DFT results

Compound; Case; Theory; Remark; Bulk-based EA of the negatively polarized surface [eV]
a free-standing (011) film of 8 cation layers cut from polar orthorhombic (Pca21) HfO2; polar axis c, with 4 H2O taken up on each face and 1 × (H⁺ taken off on the positive face and H⁺ added on the negative face) per 37 Å² cell; one-shot HSE06 on r2SCAN+rVV10 orbitals and geometries; "not checked against measurements; some molecules are loosely bound and turn easily; sensitive to the arrangement of H; the k-mesh can miss a band edge"; 0.79